{"compound": "V₁₁Se₁₆", "space_group": "P1̄, #2", "method": "PBEsol", "formation energy [eV/atom]": -0.78}
{"compound": "ThCu₂Bi₆O₈I₂Cl₆", "space_group": "I4/mmm, #139", "method": "HSE06+D3", "formation energy [eV/atom]": -1.49}
{"compound": "Al₃DyC₃", "space_group": "P6̄m2, #187", "method": "r2SCAN+rVV10", "formation energy [eV/atom]": -0.43}
{"compound": "Ni₂AcAs₂", "space_group": "Imm2, #44", "method": "r²SCAN", "formation energy [eV/atom]": -0.82}
{"compound": "Nb₆Ta₆Cu₁₃O₃₆", "space_group": "C2/m, #12", "method": "r²SCAN", "formation energy [eV/atom]": -2.15}
{"compound": "LuLaI₆", "space_group": "R3, #146", "method": "HSE06", "formation energy [eV/atom]": -1.65}
{"compound": "PdS2", "space_group": "Fd-3m", "method": "r2SCAN+rVV10", "formation energy [eV/atom]": -0.23, "observed": "PdS2 (Pbca): formation enthalpy = -81.2 kJ/mol (298 K)"}
{"compound": "CdIn35Bi35O", "space_group": "Pm", "method": "r2SCAN+rVV10", "formation energy [eV/atom]": -0.04}
{"compound": "ordered GeSe₀.₇₅S₀.₂₅", "space_group": "P1̄, #2", "method": "r2SCAN+rVV10", "formation energy [eV/atom]": -0.23}
{"compound": "RhCo₂", "space_group": "Cmcm, #63", "method": "r²SCAN", "formation energy [eV/atom]": 0.01}
{"compound": "K5Pb3CuI12", "space_group": "Pm", "method": "HSEsol", "formation energy [eV/atom]": -1.08}
{"compound": "HgReNbTi", "space_group": "P4/nmm, #129", "method": "r²SCAN", "formation energy [eV/atom]": -0.22}